DFT results

formula; symmetry; case; theory; remark; result
ferroelectric orthorhombic HfO₂; -; Ta substituting for Hf neighboring Sc substituting for Hf, defect charge -1, electron spin 1/2, point symmetry ~C1; PBEsol on HSE06 geometries; the electron may be partly the host's own; "net unpaired spin on all hafnium atoms combined 0.13 electrons; net unpaired spin on all oxygen atoms combined 0.27 electrons; net unpaired spin on all scandium atoms combined 0.00 electrons; net unpaired spin on all tantalum atoms combined 0.60 electrons"
HfO₄Zr; Pc, monoclinic; Y substituting for Hf neighboring Mg substituting for Hf, spin-1/2 center of approximate C1 symmetry in the 0 charge state, polar o-phase, Hf and Zr ordered on alternate (001) planes; DD-PBE0 on HSE06 geometries; a lower, rearranged state exists; "net unpaired spin on all hafnium atoms combined -0.01 electrons; net unpaired spin on all magnesium atoms combined 0.00 electrons; net unpaired spin on all oxygen atoms combined 1.03 electrons; net unpaired spin on all yttrium atoms combined 0.00 electrons; net unpaired spin on all zirconium atoms combined -0.02 electrons"